Simulation summary

1. CaSnO2S (#99): LAK energy of formation -2.17 eV/atom
2. ScAsS3 (#161): BLYP energy of formation -1.11 eV/atom
3. NaBeSb (P4/nmm): GGA-PBEsol energy of formation -0.15 eV/atom
4. Sr2ScSbO6 (#12): DFT-LDA (remark: doubtful: it includes the strain energy of another functional's geometry) energy of formation -3.07 eV/atom
5. K3WS4 (#217): r²SCAN+SOC energy of formation -1.14 eV/atom
6. TaPt (P4/nmm): r²SCAN energy of formation -0.68 eV/atom
7. BaAgBi (#194): PET-OMAD-S (machine-learned potential) energy of formation -0.65 eV/atom
8. Ga3PNSb (#8): HSE energy of formation -0.05 eV/atom
9. Li2HgSiSe4 (#121): r²SCAN+D3(BJ)-ATM energy of formation -0.84 eV/atom
10. TlCdSbCl6 (#149): GGA-PBEsol energy of formation -1.02 eV/atom
11. ordered Ga0.25Al0.75As0.75Sb0.25 (#8): WC energy of formation -0.35 eV/atom
12. ordered In0.25Ga0.25Al0.5Sb (#38): r²SCAN energy of formation -0.23 eV/atom
13. Ti5S4 (#87): DFT-LDA (remark: doubtful: it includes the strain energy of another functional's geometry) energy of formation -1.50 eV/atom
14. MoInO4 (#109): GGA-PBEsol energy of formation -1.76 eV/atom
15. LaYNb2O8 (I-4): SevenNet-0 (machine-learned potential) energy of formation -3.12 eV/atom
16. Zr2Ir3In2 (R-3m): GGA-PBEsol energy of formation -0.61 eV/atom